DFT results

unsupported 6-cation-layer HfO2 (010) slab cleaved from the antipolar Pbca phase, indexing cell 10.0 Å × 5.2 Å × 5.0 Å, H2O uptake of 5 per 50 Å² per side
functional: LDA on r²SCAN+rVV10 geometries
remark: the same calculation in r2SCAN+rVV10 missed its lab check; the bare film is only metastable
ΔE per adsorbed H2O with respect to the clean film (negative when adsorption is favored): -1.732 eV

Si(100)-(2×1):H surface (one H per dimer atom) after substitution of I for H at 3.4 sites/nm², recoil ejection of SiI from the surface, kick along the outward normal to the group SiI as a whole, which has 3 Si-Si bonds to the surface and whose Si lies 2.27 Å below the highest atom, 1.18 nm² cell at 0 K, one trajectory after a recoil of 31.27 eV, the departing fragment being the kicked atoms with any ligands that hung on them, less any that have broken away
functional: r²SCAN molecular dynamics
perpendicular kinetic energy of the ejecting fragment, t = 62.62 fs: 21.84 eV
perpendicular kinetic energy of the ejecting fragment, t = 72.15 fs: 21.12 eV
perpendicular kinetic energy of the ejecting fragment, t = 140.83 fs: 0.59 eV

amorphous ternary oxide containing indium and zinc in a mole ratio of 1 to 2, O atom (neighbours Zn at 1.96 Å (which has 4 O), In at 2.06 Å (5 O), In at 2.09 Å (6 O); 2.58 Å from the defect) at an O vacancy with two H 4.3 Å away (charge 0; as two H on metals; the missing O was bonded to 4 In; the metals nearest to the vacant site are In at 2.2 Å, In at 2.7 Å, In at 2.7 Å, In at 2.9 Å and Zn at 3.0 Å)
functional: HSE06 ΔSCF on r²SCAN geometries
remark: not checked against measurements; a learned potential made the glass; includes a lasting rearrangement of the glass
O 1s core-level binding energy shift relative to the O average in the defect-free film: -0.16 eV

amorphous ternary oxide containing indium and zinc in a mole ratio of 1 to 1, O atom (bonded to 2 In and 1 Zn at 1.95 to 2.15 Å), quenched structure 5, no defects
functional: DFT (r2SCAN)
remark: such values missed their lab check; a learned potential made the glass
¹⁷O QCC (C_Q): 2.92 MHz
electric field gradient asymmetry parameter: 0.10